With the study of doping limits (r²SCAN+rVV10, against HSE06's band edges), we obtain for PbSnS$_2$ in Pmc2$_1$, orthorhombic a n-type doping limit below the conduction-band bottom of -0.02 eV and a p-type doping limit above the valence-band top of -0.31 eV.

With the study of a defect (r²SCAN, against HSE06's band edges), we obtain for Cd vacancy in Cd2OS in I-42d a defect's formation energy in mid-gap, under the growth that favours it of 1.96 eV.

With r2SCAN meta-GGA, we obtain for the (01$\bar{1}$8) surface plane of Mg$_3$Ag$_4$In in R$\bar{3}$m, rhombohedral (remark: on (01−18), next to Ag) an energy of H2's fragments side by side in r2SCAN of 0.01 eV.

With DFT (PBEsol), we obtain for Ca$_8$Ge$_7$AsO$_{24}$ in P$\bar{1}$, triclinic an energy of formation of -2.29 eV/atom.

Calculations on the (001) surface plane of Ca$_2$Ni$_3$Ge$_2$ in Pmma, orthorhombic (no spin) with r2SCAN meta-GGA yield a surface energy of 1.04 J/m2.

With r2SCAN meta-GGA, we obtain for orthorhombic K3AuTe in Pnma, orthorhombic a net moment of 0.00 μB/atom.

With r2SCAN meta-GGA, we obtain for Ag$_8$Hg$_3$Ge$_4$MoO$_{16}$ in C2, monoclinic a largest atomic moment of 0.77 μB, a magnetisation of 0.00 T and a lead of parallel spins over the best other order of -10 meV per magnetic atom.

Calculations on ZnGeO$_3$ ilmenite with r2SCAN meta-GGA (remark: without LO-TO splitting) yield a top optical phonon of 708 cm-1.

With r2SCAN meta-GGA, we obtain for Rh$_3$BSb in P6$_3$/mmc, hexagonal a volume of 14.1 Å³/atom.

Calculations on TaFeP in Pnma, orthorhombic with r2SCAN meta-GGA yield a volume of 12.4 Å³/atom.

Calculations on the (103) surface plane of Zn$_7$AlSn$_8$As$_{16}$ in I$\bar{4}$, tetragonal with r2SCAN meta-GGA yield a surface energy of 0.65 J/m2.

With HSE06+D3, we obtain for Hg$_2$CdTe$_2$Se in Cmc2$_1$, orthorhombic a net moment of 0.00 μB/atom.

With r²SCAN+rVV10, we obtain for Ag$_3$MnF$_7$ in P4/mnc, tetragonal a volume of 13.1 Å³/atom.

Calculations on PrMnO$_4$ in I4$_1$/amd, tetragonal with HSE06 hybrid DFT (remark: 4f levels left out) yield a theoretical least direct gap of 3.37 eV and a theoretical band gap with spin-orbit coupling of 3.21 eV.

With r2SCAN meta-GGA, we obtain for the (001) surface plane of TiV$_2$C$_2$ in Immm, orthorhombic a surface energy of 3.04 J/m2.

Calculations on Mn$_3$Co$_8$Si$_5$ in Pm$\bar{3}$m, cubic with a learned potential, harmonic, on a structure that the potential relaxed and DFT didn't yield a lowest optical phonon at Γ (negative if imaginary) by a learned potential of 164 cm⁻¹, a highest phonon at Γ without the LO shift by a learned potential of 386 cm⁻¹, a lowest phonon among the waves that double the cell (negative if imaginary) by a learned potential of 99 cm⁻¹, a most imaginary phonon (negative, or 0 if there is none) by a learned potential of 0 cm⁻¹, a top of the phonon spectrum by a learned potential of 386 cm⁻¹ and a mean phonon frequency by a learned potential of 251 cm⁻¹.

Calculations on TiAg3 in P4/nmm with DFT (PBEsol) yield a density of 9.27 g/cm³, an energy above competing phases of 1 meV/atom and a states at Fermi level of 0.34 per eV per atom.

With r2SCAN meta-GGA, we obtain for NiAl$_2$ in I4/mmm, tetragonal a bulk modulus of 124 GPa.

Calculations on the (210) surface of V5Se4 in I4/m with DFT (PBEsol) (remark: perhaps lowered by a distortion) yield a surface energy of 0.79 J/m2.

Calculations on ZrAsTe in Immm with r2SCAN meta-GGA yield a density of 6.74 g/cm³, an energy above competing phases of -4 meV/atom, a cohesive energy of 4.63 eV/atom and a states at Fermi level of 0.12 per eV per atom.

Calculations on Ti2TaSe4 in C2/m with r2SCAN meta-GGA yield a bulk modulus of 80 GPa.

Calculations on Ga2SiTe in P-3m1 with r²SCAN+rVV10 yield an energy of formation of -0.07 eV/atom.

Calculations on Al$_2$SiTe in P$\bar{4}$m2, tetragonal with DD-RSH-CAM with spin-orbit coupling yield a theoretical band gap of 0.88 eV.

With RPBE, we obtain for the ($\bar{1}$11) surface plane of Ni$_7$PdSi$_8$ in P$\bar{1}$, triclinic an adsorption energy of N by RPBE of -0.13 eV.